Computed values

Formula, Space group, Case, Theory, Remark, Result, experiment
trigonal LaLuO₃, "P3m1, no. 156", "Sc at the Lu position, on 1 of 6 sublattice sites", DFT (PBE), -, substitutional energy 0.63 eV, -
trigonal CuAl₃(101̄0), "P3̄m1, no. 164", 4.8 Å slab, DFT (PBEsol), -, surface energy per unit area 0.77 J m⁻², -
SrAg2, Imma, "(110) surface, 8.0 Å film", DFT (PBE), -, density of states N(E) averaged over approximately EF ± 0.2 eV 0.465 states/eV per atom, -
tetragonal ordered Sc₀.₅In₀.₅N, "P4/mmm, no. 123", -, MS2, -, volume 12.1 Å³ per atom, -
trigonal ordered Mg₀.₅Cd₀.₂₅Zn₀.₂₅O(112̄0), "P3m1, no. 156", 8.4 Å slab, HSE06 hybrid DFT, -, theoretical band gap 2.98 eV, -
monoclinic Na₂NiTiO₄, "P2/m, no. 10", -, DFT (PBE), -, highest spin moment of any atom 1.519 Bohr magnetons, -
monoclinic ordered MoS₀.₇₅Te₁.₂₅, "Pm, no. 6", "freestanding sheet, layer count 2", PBE+D3(BJ), doubtful, work function φ 4.34 eV, -
Ga3AlSb4, R3m, "Sn substituting for Ga (site 1 of 3), 1 in 12", SevenNet-l3i5+D3(BJ) (machine-learned potential), -, substitutional energy 0.52 eV, -
monoclinic ordered Hf₀.₅Ti₀.₅O₂, "P2₁/m, no. 11", -, DFT (PBEsol), -, unit-cell parameter a 6.175 angstrom; b lattice parameter 3.849 angstrom; c 9.274 angstrom; density ρ 4.376 g/cc; mean distance to the closest neighbouring atom 1.881 angstrom; conventional unit cell angle β 91.36 deg, Hf0.5Ti0.5O2 (Pbcn): density = 7.21 g/cm³
rhombohedral PdPtTe₂(112̄0), "R3m, no. 160", 8.0 Å slab, DFT (PBE), -, work function φ 4.79 eV, -
LiNbO3-type LiTaO₃(112̄0), -, 10.3 Å slab, DFT (PBEsol), -, ionization potential (IP) 6.79 eV, -
orthorhombic WMo₂(010), "Fmmm, no. 69", 4.4 Å slab, MACE-MPA-0 (machine-learned potential), -, surface energy per unit area 2.71 J m⁻², -
rhombohedral GeTe, -, "neutral Te monovacancy, 32-atom supercell, Te-rich conditions", SCAN, doubtful: it includes the strain energy of another functional's geometry, E_f 2.43 eV, -
rhombohedral RuCuAl₄(112̄0), "R3̄m, no. 166", 6.1 Å slab, r2SCAN meta-GGA, -, density of states N(E) averaged over approximately EF ± 0.2 eV 0.594 states/eV per atom, -
FeB-type TiSi(100), "Pnma, no. 62", 9.8 Å slab, DFT-LDA, -, work function φ 3.28 eV, -
hexagonal Y₄AsPS₃, "P6̄m2, no. 187", -, DFT-LDA, -, ΘD (elastic) 322.8 K, -
monoclinic PdNiGeSi(010), "P2₁/m, no. 11", 6.9 Å slab, DFT (PBEsol), -, surface energy per unit area 1.66 J m⁻², -
ordered Al₀.₂₅Ga₀.₇₅Te₀.₅Se₀.₂₅S₀.₂₅, -, freestanding sheet, DFT (PBEsol), doubtful, ionization potential (IP) 4.89 eV, -
argutite (GeO₂), -, "(100) face, 8.9 Å slab", r2SCAN meta-GGA, -, theoretical lowest direct band-gap energy E_dir 3.015 eV, "bulk GeO2 (rutile, P42/mnm): optical gap = 5.35 eV (direct-allowed transition)"
tetragonal Mg₃F₂Br₄(100), "I4/mmm, no. 139", 15.4 Å slab, WC, doubtful: it includes the strain energy of another functional's geometry, surface energy per unit area 0.15 J m⁻², -
rhombohedral Ti₂CN, "R3̄m, no. 166", "neutral C monovacancy, 28-atom supercell, referenced to the pure elements", r2SCAN meta-GGA, -, E_f 1.21 eV, -
monoclinic ordered InP₀.₂As₀.₈, "Cm, no. 8", "Ge at the In position (site 2 of 5), on 1 of 15 sublattice sites", DFT (PBEsol), doubtful, substitutional energy 0.82 eV, -
hexagonal Cu₁₂AlZnBi₂, "P6̄m2, no. 187", -, DFT (PBEsol), -, density ρ 9.649 g/cc; mean distance to the closest neighbouring atom 2.555 angstrom; unit-cell parameter a 5.492 angstrom; c 8.385 angstrom; mean bond length at the Al site for 12-fold coordination 2.686 angstrom; mean bond length at the Zn site for 12-fold coordination 2.688 angstrom, -
Ga2Al3As5, Cm, "(11-20) surface, 6.0 Å film", DFT-LDA, -, electron affinity χ 4.97 eV, -
zinc blende BAs, -, "neutral B on the As site, supercell of 32 atoms", r2SCAN meta-GGA, -, average outward displacement of the defect's nearest neighbors -0.242 angstrom; largest host-atom relaxation distance 0.242 angstrom, -
3C-SiC, "F4̄3m, no. 216", "In at the Si position, on 1 of 27 sublattice sites", r²SCAN+D3(BJ)-ATM, -, highest spin moment of any atom 0.088 Bohr magnetons, -
rhombohedral ordered In₀.₅Ga₀.₅Se, "R3m, no. 160", "P at the Se position (next to 3 In), on 1 of 14 sublattice sites", PBE+D3(BJ), -, unit-cell parameter a 3.908 angstrom; c 23.82 angstrom; mean distance between the dopant and its 3 nearest neighbours 2.497 angstrom; relative change in volume per atom -1.622 %, -
orthorhombic Fe₆Co₅Ni, "Pmmm, no. 47", "Cu at the Fe position (next to 6 Co and 2 Ni), x_Cu = 8.33%", DFT (PBEsol), -, unit-cell parameter a 2.814 angstrom; b lattice parameter 5.591 angstrom; c 8.365 angstrom; mean distance between the dopant and its 8 nearest neighbours 2.458 angstrom; relative change in volume per atom -0.132 %, -
chalcopyrite NaPN₂, -, -, PBE0@PBE, -, theoretical largest spacing between adjacent energy levels near the Fermi level 6.888 eV; theoretical E_LUMO − E_HOMO 6.888 eV, -
tetragonal ordered Hg₀.₅Cd₀.₅Te, "P4̄m2, no. 115", -, Stillinger-Weber (force field), -, volume 33.8 Å³ per atom, -
tetragonal CuZr₂(001), -, 5.5 Å slab, EAM (force field), -, surface energy per unit area 1.30 J m⁻², -
MoCo₂B₄, -, "(001)-oriented film, roughly 12 Å in thickness, outermost Co sites occupied by Fe", DFT (PBEsol), -, work function φ 4.71 eV, -